Within r2SCAN+rVV10, Cu4LaOP (space group Cmcm) is found to have an energy of formation of -1.15 eV/atom.
Within r2SCAN+rVV10, sodium orthotantalate (space group P2/c) is found to have a net moment of 0.00 μB/atom.
AsBaIr (space group P2_13) was studied in linear response in PBEsol, where its electron-phonon coupling λ equals 0.29.
delafossite CuO2Rh (temperature: 300) was studied in Boltzmann equation in r2SCAN, where its mean lattice thermal conductivity in r2SCAN at 300 K equals 80.3 W/(m K), its lattice thermal conductivity in its worst direction at 300 K by the Boltzmann equation in r2SCAN equals 78.35 W/(m K), its ratio of the best direction's lattice thermal conductivity to the worst's at 300 K by the Boltzmann equation in r2SCAN equals 1.04, its mean width of the phonons, as a share of their frequency, at 300 K by the Boltzmann equation in r2SCAN equals 0.5 % and its share of the lattice thermal conductivity that is tunnelling between modes at 300 K by the Boltzmann equation in r2SCAN equals 0.0 %.
Within DD-r2SCANH with spin-orbit coupling, cesium metazirconate (space group Cmcm) is found to have an excess of the least direct gap over the band gap by DD-r2SCANH of 0.00 eV.
Within r2SCAN+rVV10, averaged at 300 K, Au3Bi2CsK2 (space group R-3m) is found to have a mean hole mass of 0.35 mₑ.
BaBi4Pb3 (space group P4/mmm) was studied in r2SCAN+rVV10, where its width of the hyperbolic range of photon energy equals 0.00 eV, its chroma C* equals 3, its lightness L* equals 87, its redness a* equals -2, its yellowness b* equals 2 and its least plasma energy over polarisations equals 4.45 eV.
Within r²SCAN, SrCu3Te3 (space group R3m) is found to have a volume of 25.4 Å³/atom.
dihafnium sulfide (space group P6_3/mmc) was studied in r2SCAN+rVV10, from the optical spectrum, where its plasma energy of the free electrons equals 3.02 eV.
NiAsP7 (space group C2/m) was studied in HSE06, where its theoretical band gap equals 0.64 eV.
SrPdN (space group P42/mmc) was studied in r²SCAN, where its density equals 6.15 g/cm³, its energy above competing phases equals 43 meV/atom and its states at Fermi level equals 0.40 per eV per atom.
Within r²SCAN, Na2S3Ti (space group C2/m) is found to have an electronic permittivity of 7.42.
B4Co4Y (space group P4_2/nmc) was studied in r2SCAN, for the best-conducting or the mean polarisation (remark: above a zero of ε1 at 0.73 eV that is too damped to count), where its energy of the lowest plasmon for the best-conducting or the mean polarisation equals 20.34 eV.
Au2CdRb2 (space group C2/c) was studied in r²SCAN, where its volume equals 32.0 Å³/atom.
Within r2SCAN+rVV10, orthorhombic barium difluoride is found to have a change of the mean refractive index with pressure of 5.66 10⁻³ per GPa, a largest stress-optic coefficient of 1.3 per TPa, a largest acousto-optic figure of merit for longitudinal sound of 2.02 10⁻¹⁵ s³/kg and a largest Brillouin figure n⁷p²/ρv of 50.0 10⁻⁹ m² s/kg.
lithium calcium germanate (space group I-42m) was studied in r²SCAN, where its static permittivity equals 9.5.
KMgSb (space group P4/nmm) was studied in r²SCAN (remark: without LO-TO splitting), where its top optical phonon equals 269 cm-1.
Within r2SCAN+rVV10, HgS2Ta (space group R-3m) is found to have a share of sunlight that a flat surface absorbs of 57 %, a plasmonic quality −ε1/ε2 at 633 nm of 0.09, a reflectance at 633 nm of 49 %, a transmittance of daylight through a film 10 nm thick of 43 %, a contrast of the reflectance between polarisations at 633 nm of 26 points and a ratio of the second-greatest to the greatest of the three principal plasma energies of 1.
stannous chlorofluoride (space group Pnma) was studied in r2SCAN+rVV10, where its highest vibration at Γ, without the longitudinal shift equals 327 cm⁻¹.
Sr2NdTaO6 (space group P21/c) was studied in r²SCAN, where its electronic permittivity equals 4.11, its lowest optical vibration at Γ equals 77 cm⁻¹, its highest vibration at Γ, with the longitudinal shift equals 780 cm⁻¹ and its mean frequency of the polar vibrations equals 140 cm⁻¹.
Within r2SCAN+rVV10, CaI4PbSb2 (space group P3m1) is found to have a volume of 39.2 Å³/atom.
CHg2NS (space group C2/m) was studied in r2SCAN+D4, where its theoretical least direct gap equals 0.92 eV.
SnZr (space group Fm-3m) was studied in r2SCAN+rVV10, where its density equals 7.05 g/cm³, its energy above competing phases equals 189 meV/atom, its cohesive energy equals 5.14 eV/atom and its states at Fermi level equals 0.24 per eV per atom.
Within r²SCAN, BeHNiTa4 (space group I222) is found to have a density of 14.07 g/cm³, an energy above competing phases of 40 meV/atom, a cohesive energy of 6.30 eV/atom and a states at Fermi level of 0.82 per eV per atom.
BiTh (space group Cmcm) was studied in r²SCAN, where its largest atomic moment equals 0.45 μB, its magnetisation equals 0.15 T, its size of the spin polarisation at Fermi level equals 32 % and its lead of parallel spins over the best other order equals 5 meV per magnetic atom.
Within r²SCAN, chalcopyrite silver aluminium diselenide is found to have a Fröhlich coupling α of the electrons of 0.40, a binding of the electrons' large polaron of 12.8 meV, a Fröhlich coupling α of the holes of 0.88, a binding of the holes' large polaron of 28.0 meV, a mean energy of the longitudinal polar phonons of 32 meV and an electronic permittivity behind the polarons of 6.11.
Within phonons at Γ and the response to a field (r2SCAN), BBe2CuS4 (space group I-42m) (temperature: 300, bands: hse06, carriers: holes, doping: 19) is found to have a static permittivity, as AMSET was given it of 7.9 and a polar phonon's effective energy of 75 meV.
Janus SSeSn was studied in r2SCAN+rVV10, where its theoretical Kane energy of the transition across the least direct gap equals 0.33 eV.
LiNb2Se4 (space group P-3m1) was studied in isotropic Eliashberg theory in r2SCAN, where its superconducting temperature by isotropic Eliashberg theory equals 8.5 K.
Within r²SCAN, GaGe2ScY4 (space group Cmcm) is found to have a net moment of 0.00 μB/atom.
Br2Te2Zr (space group C2/m) was studied in HSE06, where its theoretical band gap equals 0.73 eV.
Within r²SCAN, Pb2SbTe (space group P4/nmm) is found to have a volume of 33.3 Å³/atom.